First-principles data

r²SCAN predicts that D023 ZrAl3 (+3% biaxial strain in the (001) plane) has an ε_⊥ (normal to the (001) plane) of -1.340 %.
GGA-PBE predicts that Cu2GaAlS4 (I-4) (+0.75% biaxial strain in the (001) plane) has an ε_⊥ (normal to the (001) plane) of -0.886 %.
GGA-PBEsol gives tetragonal perovskite SrRuO3 (I4/mcm) (-1% biaxial strain in the (001) plane) an ε_⊥ (normal to the (001) plane) of 0.851 %.
r²SCAN gives BaTiGe (P4/nmm) (-0.8% biaxial strain in the (001) plane) an ε_⊥ (normal to the (001) plane) of 0.613 %.
GGA-PBEsol gives Ge2SiN4 (I-42d) (-1% biaxial strain in the (001) plane) an ε_⊥ (normal to the (001) plane) of 1.131 %.
GGA-PBE gives HfZr3O8 (P-4m2) (+3% biaxial strain in the (001) plane) an ε_⊥ (normal to the (001) plane) of -1.026 %.
r²SCAN gives ordered Ba0.5Sr0.5ZrO3 (Pmm2) (-0.75% biaxial strain in the (001) plane) an ε_⊥ (normal to the (001) plane) of 0.522 %.
r²SCAN gives Hg2STe (P-4m2) (+1% biaxial strain in the (001) plane) an ε_⊥ (normal to the (001) plane) of -1.482 %.
PBE+D3(BJ) gives Ge2CO2 (I-4m2) (-0.8% biaxial strain in the (001) plane) an ε_⊥ (normal to the (001) plane) of 1.211 %.
GGA-PBEsol predicts that CuAu-ordered GaAs0.5Sb0.5 (+2% biaxial strain in the (001) plane) has an ε_⊥ (normal to the (001) plane) of -1.967 %.
GGA-PBEsol predicts that NbAs (I41md) (-1% biaxial strain in the (001) plane) has an ε_⊥ (normal to the (001) plane) of 1.084 %.
LDA gives CuFe7C2 (P4/mmm) (-1% biaxial strain in the (001) plane) an ε_⊥ (normal to the (001) plane) of 0.620 %.
GGA-PBEsol gives ordered Si0.5Ge0.25Sn0.25 (P-4m2) (-1% biaxial strain in the (001) plane) an ε_⊥ (normal to the (001) plane) of 0.820 %.
GGA-PBE predicts that FeCo2NiB2 (Cm) (+1% biaxial strain in the (001) plane) has an ε_⊥ (normal to the (001) plane) of -1.062 %.
GGA-PBEsol predicts that RuFe2Pt (P4/mmm) (+1% biaxial strain in the (001) plane) has an ε_⊥ (normal to the (001) plane) of -1.202 %.
GGA-PBE gives TiVO4 (I-4m2) (+2.4% biaxial strain in the (001) plane) an ε_⊥ (normal to the (001) plane) of -3.331 %.
GGA-PBE predicts that RbBa4Sb3O (I4/mcm) (+2% biaxial strain in the (001) plane) has an ε_⊥ (normal to the (001) plane) of -1.172 %.
GGA-PBEsol predicts that Sr2HfRuO6 (I4/m) (-1% biaxial strain in the (001) plane) has an ε_⊥ (normal to the (001) plane) of 0.580 %.
GGA-PBE gives ordered Zr1.5Ti1.5InC (P-4m2) (+2.25% biaxial strain in the (001) plane) an ε_⊥ (normal to the (001) plane) of -1.123 %.
GGA-PBEsol gives NaYAsBr (P4/mmm) (-1% biaxial strain in the (001) plane) an ε_⊥ (normal to the (001) plane) of 0.343 %.
GGA-PBEsol gives CaFeF4 (I4/mcm) (+1.2% biaxial strain in the (001) plane) an ε_⊥ (normal to the (001) plane) of -0.741 %.
GGA-PBEsol gives Hf2ZrTi2N5 (I4/mmm) (+0.75% biaxial strain in the (001) plane) an ε_⊥ (normal to the (001) plane) of -0.315 %.
GGA-PBE predicts that CuO (P42/mmc) (-3% biaxial strain in the (001) plane) (remark: doubtful) has an ε_⊥ (normal to the (001) plane) of 2.478 %.
r²SCAN predicts that ThCu2Sn2 (P4/nmm) (+2% biaxial strain in the (001) plane) has an ε_⊥ (normal to the (001) plane) of -2.561 %.
r²SCAN predicts that ordered Sc0.8In0.2N (I4/m) (-1% biaxial strain in the (001) plane) has an ε_⊥ (normal to the (001) plane) of 0.671 %.
GGA-PBEsol predicts that HfTeF2 (P4/mmm) (-2% biaxial strain in the (001) plane) has an ε_⊥ (normal to the (001) plane) of 0.237 %.
r²SCAN gives Ca3Hf3Cd2C2 (P-4m2) (+3% biaxial strain in the (001) plane) an ε_⊥ (normal to the (001) plane) of -2.173 %.
GGA-PBE predicts that α-cristobalite SiO2 (P41212) (+1.2% biaxial strain in the (001) plane) has an ε_⊥ (normal to the (001) plane) of 0.356 %.
GGA-PBEsol gives LaMnZn2 (P4/mmm) (-1.5% biaxial strain in the (001) plane) an ε_⊥ (normal to the (001) plane) of 1.515 %.
r²SCAN predicts that Pb3ZrNb2O9 (P4/mmm) (-1% biaxial strain in the (001) plane) has an ε_⊥ (normal to the (001) plane) of 0.666 %.
GGA-PBE predicts that LiCr2InF8 (I422) (-2.4% biaxial strain in the (001) plane) has an ε_⊥ (normal to the (001) plane) of 1.241 %.
GGA-PBE predicts that LiBiS2 (P4/mmm) (+2.25% biaxial strain in the (001) plane) has an ε_⊥ (normal to the (001) plane) of -0.534 %.